Calculated properties

At the r2SCAN+U level, rhombohedral CoAuO2 in R-3m, rhombohedral shows a mean phonon frequency ⟨ω⟩ for Co atoms of 347 cm-1, a mean phonon frequency ⟨ω⟩ for Au atoms of 118 cm-1 and a mean phonon frequency ⟨ω⟩ for O atoms of 538 cm-1.
At the r2SCAN level, tetragonal ZrFe4P2 in P42/mnm, tetragonal shows a mean phonon frequency ⟨ω⟩ for Zr atoms of 146 cm-1, a mean phonon frequency ⟨ω⟩ for Fe atoms of 206 cm-1 and a mean phonon frequency ⟨ω⟩ for P atoms of 312 cm-1.
According to r2SCAN+rVV10, Ba3As2O in Pbam has a mean phonon frequency ⟨ω⟩ for Ba atoms of 88 cm-1, a mean phonon frequency ⟨ω⟩ for As atoms of 122 cm-1 and a mean phonon frequency ⟨ω⟩ for O atoms of 264 cm-1.
According to r2SCAN, Be2TeSe in P-4m2 has a mean phonon frequency ⟨ω⟩ for Be atoms of 451 cm-1, a mean phonon frequency ⟨ω⟩ for Te atoms of 127 cm-1 and a mean phonon frequency ⟨ω⟩ for Se atoms of 159 cm-1.
According to r2SCAN, Sr2AgPtO6 in P21/c has a mean phonon frequency ⟨ω⟩ for Ag atoms of 146 cm-1, a mean phonon frequency ⟨ω⟩ for Sr atoms of 132 cm-1, a mean phonon frequency ⟨ω⟩ for Pt atoms of 179 cm-1 and a mean phonon frequency ⟨ω⟩ for O atoms of 358 cm-1.
According to r2SCAN, sillimanite (Al2SiO5) has a mean phonon frequency ⟨ω⟩ for Al atoms of 449 cm-1, a mean phonon frequency ⟨ω⟩ for Si atoms of 607 cm-1 and a mean phonon frequency ⟨ω⟩ for O atoms of 539 cm-1.
According to r2SCAN, Aurivillius-phase strontium bismuth tantalum oxide in Cmc21, orthorhombic has a mean phonon frequency ⟨ω⟩ for Sr atoms of 144 cm-1, a mean phonon frequency ⟨ω⟩ for Bi atoms of 99 cm-1, a mean phonon frequency ⟨ω⟩ for Ta atoms of 183 cm-1 and a mean phonon frequency ⟨ω⟩ for O atoms of 407 cm-1.
According to r2SCAN, orthorhombic HfFe2Si2 in Pbcm, orthorhombic has a mean phonon frequency ⟨ω⟩ for Hf atoms of 126 cm-1, a mean phonon frequency ⟨ω⟩ for Fe atoms of 220 cm-1 and a mean phonon frequency ⟨ω⟩ for Si atoms of 331 cm-1.
At the r2SCAN level, orthorhombic KH2PO4 (monobasic potassium phosphate) in Fdd2, orthorhombic shows a mean phonon frequency ⟨ω⟩ for K atoms of 122 cm-1, a mean phonon frequency ⟨ω⟩ for H atoms of 1550 cm-1, a mean phonon frequency ⟨ω⟩ for P atoms of 623 cm-1 and a mean phonon frequency ⟨ω⟩ for O atoms of 498 cm-1.
At the r2SCAN+U level, triclinic NiV2O6 (nickel(II) metavanadate) in P-1, triclinic shows a mean phonon frequency ⟨ω⟩ for Ni atoms of 222 cm-1, a mean phonon frequency ⟨ω⟩ for V atoms of 376 cm-1 and a mean phonon frequency ⟨ω⟩ for O atoms of 457 cm-1.
At the r2SCAN+rVV10 level, 4H-SnS2 in P63mc shows a mean phonon frequency ⟨ω⟩ for Sn atoms of 138 cm-1 and a mean phonon frequency ⟨ω⟩ for S atoms of 250 cm-1.
According to r2SCAN+U, orthorhombic WMoO4 in Cmmm, orthorhombic has a mean phonon frequency ⟨ω⟩ for W atoms of 181 cm-1, a mean phonon frequency ⟨ω⟩ for Mo atoms of 237 cm-1 and a mean phonon frequency ⟨ω⟩ for O atoms of 470 cm-1.
At the r2SCAN+U level, monoclinic Co(VO)2(PO4)2 in P21/c, monoclinic shows a mean phonon frequency ⟨ω⟩ for Co atoms of 208 cm-1, a mean phonon frequency ⟨ω⟩ for V atoms of 344 cm-1, a mean phonon frequency ⟨ω⟩ for P atoms of 643 cm-1 and a mean phonon frequency ⟨ω⟩ for O atoms of 506 cm-1.
According to r2SCAN+rVV10, monoclinic Ba2GeSe4 in P21/m, monoclinic has a mean phonon frequency ⟨ω⟩ for Ba atoms of 78 cm-1, a mean phonon frequency ⟨ω⟩ for Ge atoms of 208 cm-1 and a mean phonon frequency ⟨ω⟩ for Se atoms of 125 cm-1.
At the r2SCAN+U level, Ti2V2O7 in P1 shows a mean phonon frequency ⟨ω⟩ for Ti atoms of 346 cm-1, a mean phonon frequency ⟨ω⟩ for V atoms of 287 cm-1 and a mean phonon frequency ⟨ω⟩ for O atoms of 426 cm-1.
According to r2SCAN+U, Cu2CoF6 in Cc has a mean phonon frequency ⟨ω⟩ for Cu atoms of 207 cm-1, a mean phonon frequency ⟨ω⟩ for Co atoms of 211 cm-1 and a mean phonon frequency ⟨ω⟩ for F atoms of 295 cm-1.
According to r2SCAN+rVV10, tetragonal AgInTe2 (silver indium ditelluride) in P-4m2, tetragonal has a mean phonon frequency ⟨ω⟩ for Ag atoms of 80 cm-1, a mean phonon frequency ⟨ω⟩ for In atoms of 113 cm-1 and a mean phonon frequency ⟨ω⟩ for Te atoms of 107 cm-1.
According to r2SCAN, orthorhombic CaAg2 in Imma, orthorhombic has a mean phonon frequency ⟨ω⟩ for Ca atoms of 140 cm-1 and a mean phonon frequency ⟨ω⟩ for Ag atoms of 95 cm-1.
According to r2SCAN, PrLuO3 in Pnma has a mean phonon frequency ⟨ω⟩ for Pr atoms of 135 cm-1, a mean phonon frequency ⟨ω⟩ for Lu atoms of 143 cm-1 and a mean phonon frequency ⟨ω⟩ for O atoms of 382 cm-1.
According to r2SCAN, Zn3BeO4 in Pmn21 has a mean phonon frequency ⟨ω⟩ for Zn atoms of 189 cm-1, a mean phonon frequency ⟨ω⟩ for Be atoms of 633 cm-1 and a mean phonon frequency ⟨ω⟩ for O atoms of 477 cm-1.
According to r2SCAN, trigonal Fe2Co3Ge in P-3m1, trigonal has a mean phonon frequency ⟨ω⟩ for Fe atoms of 230 cm-1, a mean phonon frequency ⟨ω⟩ for Co atoms of 220 cm-1 and a mean phonon frequency ⟨ω⟩ for Ge atoms of 191 cm-1.
At the r2SCAN level, orthorhombic SrSF in Cmce, orthorhombic shows a mean phonon frequency ⟨ω⟩ for Sr atoms of 131 cm-1, a mean phonon frequency ⟨ω⟩ for S atoms of 223 cm-1 and a mean phonon frequency ⟨ω⟩ for F atoms of 235 cm-1.
According to r2SCAN+rVV10, C2H4O2 in Pna21 has a mean phonon frequency ⟨ω⟩ for C atoms of 855 cm-1, a mean phonon frequency ⟨ω⟩ for H atoms of 1632 cm-1 and a mean phonon frequency ⟨ω⟩ for O atoms of 493 cm-1.
At the r2SCAN+U level, szomolnokite (FeSO4·H2O) in C2/c, monoclinic shows a mean phonon frequency ⟨ω⟩ for Fe atoms of 197 cm-1, a mean phonon frequency ⟨ω⟩ for H atoms of 1700 cm-1, a mean phonon frequency ⟨ω⟩ for S atoms of 686 cm-1 and a mean phonon frequency ⟨ω⟩ for O atoms of 496 cm-1.
At the r2SCAN+rVV10 level, orthorhombic PBr5 (phosphorus(V) bromide) in Pbcm, orthorhombic shows a mean phonon frequency ⟨ω⟩ for P atoms of 396 cm-1 and a mean phonon frequency ⟨ω⟩ for Br atoms of 103 cm-1.
At the r2SCAN level, tetragonal Ba4SrO5 in I4/m, tetragonal shows a mean phonon frequency ⟨ω⟩ for Ba atoms of 96 cm-1, a mean phonon frequency ⟨ω⟩ for Sr atoms of 126 cm-1 and a mean phonon frequency ⟨ω⟩ for O atoms of 238 cm-1.
At the r2SCAN level, Sr2PdH4 in Pnma shows a mean phonon frequency ⟨ω⟩ for Sr atoms of 111 cm-1, a mean phonon frequency ⟨ω⟩ for Pd atoms of 104 cm-1 and a mean phonon frequency ⟨ω⟩ for H atoms of 788 cm-1.
At the r2SCAN level, triclinic NaLuP2S6 in P-1, triclinic shows a mean phonon frequency ⟨ω⟩ for Na atoms of 113 cm-1, a mean phonon frequency ⟨ω⟩ for Lu atoms of 91 cm-1, a mean phonon frequency ⟨ω⟩ for P atoms of 418 cm-1 and a mean phonon frequency ⟨ω⟩ for S atoms of 244 cm-1.
According to r2SCAN, triclinic Ca3Cr3N5 in P-1, triclinic has a mean phonon frequency ⟨ω⟩ for Ca atoms of 201 cm-1, a mean phonon frequency ⟨ω⟩ for Cr atoms of 287 cm-1 and a mean phonon frequency ⟨ω⟩ for N atoms of 428 cm-1.
At the r2SCAN+rVV10 level, Rb3SbS3 in P213 shows a mean phonon frequency ⟨ω⟩ for Rb atoms of 73 cm-1, a mean phonon frequency ⟨ω⟩ for Sb atoms of 120 cm-1 and a mean phonon frequency ⟨ω⟩ for S atoms of 190 cm-1.
At the r2SCAN+U level, CoB2O4 in C2/c shows a mean phonon frequency ⟨ω⟩ for Co atoms of 200 cm-1, a mean phonon frequency ⟨ω⟩ for B atoms of 836 cm-1 and a mean phonon frequency ⟨ω⟩ for O atoms of 587 cm-1.
According to r2SCAN+rVV10, orthorhombic SrBr2 (strontium dibromide) in Pnma, orthorhombic has a mean phonon frequency ⟨ω⟩ for Sr atoms of 110 cm-1 and a mean phonon frequency ⟨ω⟩ for Br atoms of 96 cm-1.